{"formula": "La2Cu2Al", "sg": "C2/c", "xc": "DFT-r2SCAN", "shear modulus of elasticity [GPa]": 19, "Young's modulus [GPa]": 52}